DFT results

When ZrTc (Pm-3m) is calculated with r2SCAN, the volume per atom is 17.6 Å³ per atom.

When In7AlP8 (F-43m) is calculated with r2SCAN, the formation enthalpy is -0.41 eV per atom.

When the (332) tetragonal Ta4NiAl surface (P4/mcc) (spin-restricted) is calculated with r2SCAN, the E_surf is 2.75 J/m2.

We ran r2SCAN+rVV10 on hexagonal Zr5Ge3 (P63/mcm) and found that its total magnetic moment per atom is 0.00 μB/atom.

When tetragonal ordered Mg0.5Cd0.5Te (P-4m2) is calculated with vdW-DF3-opt2, the formation enthalpy is -0.62 eV per atom.

We ran r2SCAN on the (111) triclinic Fe8AuSe15 surface (P1) and found that its E_surf is 0.37 J/m2.

When trigonal BaMgO2 (P3121) is calculated with HSE06, the calculated minimum direct band gap is 4.82 eV and the calculated SOC-corrected band gap is 4.70 eV.

When Sc7As3 (I4/mcm) is calculated with r2SCAN, the volume per atom is 20.9 Å³ per atom.

When the (10-10) rhombohedral Sr3Ag2 surface (R-3) is calculated with r2SCAN, the WF is 2.67 eV.

We ran r2SCAN on BaZr5O11 (P21/c) and found that its formation enthalpy is -3.61 eV per atom.

When orthorhombic SnIrSe (Pbca) is calculated with r2SCAN, the separation ΔE between the top valence band and the next lower band at the hole band edge is 0.35 eV.

When monoclinic Sr2MgTeO6 (C2/m) is calculated with HSE06+D3, the volume per atom is 12.0 Å³ per atom.

When rhombohedral Ho3ScO6 (R-3) is calculated with HSE06 (remark: without spin-orbit coupling), the minimum vertical separation between the two lowest conduction bands near the CBM (HSE06, up to 5 eV) is 0.46 eV.

When HfMnNi6 (P63/mmc) is calculated with r2SCAN, the density is 10.19 g/cm3, the formation energy with respect to competing phases is 58 meV/atom, the cohesive energy of the solid is 4.98 eV per atom and the DOS(E_F) is 0.67 per eV per atom.

We ran r2SCAN on Ag2CdSiS4 (Pmn21) and found that its ε_∞ (r2SCAN) is 5.77.

We ran r2SCAN+rVV10 on trigonal Sr9Sn3N2 (P-3m1) and found that its volume per atom is 30.8 Å³ per atom.

We ran r2SCAN, harmonic on B2 YRh and found that its lowest Γ-point optical phonon frequency (r2SCAN, negative if imaginary) is 144 cm^-1, its r2SCAN frequency of the highest-lying Γ phonon before the LO-TO correction is 144 cm^-1, its lowest wavenumber of the cell-doubling phonons calculated with r2SCAN (negative if imaginary) is 87 cm^-1, its largest imaginary phonon frequency (r2SCAN, given as negative, 0 if none) is 0 cm^-1, its maximum phonon frequency (r2SCAN) is 214 cm^-1 and its avg. phonon freq. (DFT, r2SCAN) is 128 cm^-1.

We ran r2SCAN+rVV10 on the (112) tetragonal SrPd2As2 surface (I4/mmm) and found that its WF is 3.95 eV.

When GeI2F2 (C2/c) is calculated with HSE06, the calculated minimum direct band gap is 3.58 eV and the calculated SOC-corrected band gap is 3.33 eV.

We ran r2SCAN on orthorhombic MoFeB (Pnma) and found that its volume per atom is 10.5 Å³ per atom.

When the (211) tetragonal Zr2Cu2In surface (P42/mnm) is calculated with r2SCAN, the E_surf is 1.86 J/m2.

We ran r2SCAN on orthorhombic GdFe2SiC (Cmcm) and found that its maximum local moment m_max is 6.96 μB, its J_s is 0.00 T, its magnitude of the spin polarization at the Fermi level is 0.00 % and its ferromagnetic stabilization energy relative to the lowest competing magnetic order is -91 meV per magnetic atom.

When InSnO2 (R-3m) is calculated with r2SCAN, the elastic shear modulus is 47 GPa and the elastic modulus (E) is 125 GPa.

We ran r2SCAN+rVV10 on rhombohedral Sc2GeSe (R-3m) and found that its formation enthalpy is -1.45 eV per atom.

We ran the study of adsorption in HSE06+D4 (starting from r2SCAN's structures) on the (110) chalcopyrite zinc germanium phosphide surface and found that its HSE06-D4 adsorption energy of CO is -0.43 eV.

We ran r2SCAN on Zr5Sn3C (P63/mcm) and found that its density is 7.51 g/cm3, its formation energy with respect to competing phases is -20 meV/atom, its cohesive energy of the solid is 5.84 eV per atom and its DOS(E_F) is 0.64 per eV per atom.

We ran r2SCAN+rVV10 on monoclinic Y2CuSb4 (C2/m) and found that its elastic shear modulus is 33 GPa and its elastic modulus (E) is 86 GPa.

We ran r2SCAN+U on the (111) surface of Rb2NaFeF6 (Fm-3m) and found that its E_surf is 0.51 J/m2.

When the (100) spinel zinc thioaluminate surface is calculated with r2SCAN+rVV10, the E_surf is 0.81 J/m2.

When thallium indium disulfide-III (gap: HSE06, wavelength: 589, thickness: 500) is calculated with r2SCAN+rVV10, the calculated Kane energy E_P of the lowest direct interband transition is 0.09 eV.

When the (010) orthorhombic Sc5Sn surface (Cmmm) is calculated with r2SCAN (remark: on the Sc side of (010), with the saddle 4.07 eV below the gas), the energy barrier for dissociating gaseous N2 on the surface (r²SCAN) is 0.00 eV.

We ran the study of doping limits (r2SCAN+rVV10, against HSE06's band edges) on monoclinic BaIn2P2 (P21/m) and found that its n-type pinning energy below the CBM is -0.34 eV and its p-type doping limit relative to the valence band maximum is -0.56 eV.